Task: estimate the r2SCAN result for the (001) surface of CsAuGeS4 (P42/mnm).
Answer: valence band maximum below the vacuum level 4.69 eV

Task: estimate the HSE06 with spin-orbit coupling result for Hg4PoTe3 (P-43m).
Answer: Δk_W of the Weyl points nearest E_F (HSE06) 0.00 Å⁻¹ and base-10 logarithm of the electron carrier concentration per cubic centimeter at 300 K, calculated with the HSE06 hybrid functional 18.4

Q: What does PBEsol give for La2PtGe2 (I41/amd)?
A: The V/N is 24.0 Å³/atom.

Q: What does r2SCAN+U+rVV10 give for BaMnSc2S5 (P21/m)?
A: The magnetic moment per atom is 0.00 μB per atom.

Q: What does r2SCAN give for kesterite-type Cu2ZnGeS4?
A: The crystal density is 4.41 g/cc, the E_compound − E_competing phases is -6 meV per atom and the E_coh per atom is 3.69 eV atom⁻¹.
As measured, Cu2ZnGeS4 (tetragonal) has a density of 4.3561 g/cm³ (calculated from X-ray cell).

Task: estimate the r2SCAN+rVV10 result for Fe2ScSbS5 (C2/m).
Answer: V/N 21.7 Å³/atom

Q: What does PBEsol give for Li2CoN (Immm)?
A: The magnetic moment per atom is 0.00 μB per atom.

Task: estimate the r2SCAN result for the (001) facet of W2MnB4 (Immm).
Answer: surface energy 2.26 J/m2

Q: What does r2SCAN give for the (105) facet of LaFe2Ge2 (I4/mmm)?
A: The workfunction is 3.51 eV.

Q: What does r2SCAN give for half-Heusler LiMnAs?
A: The incompressibility is 55 GPa.

Task: estimate the r2SCAN result for LaF2 (I4/mmm).
Answer: G-modulus 28 GPa and elastic modulus (E) 75 GPa

Q: What does r2SCANh give for Mg2Pd3Ti2O12 (P-1)?
A: The formation enthalpy is -1.86 eV atom⁻¹.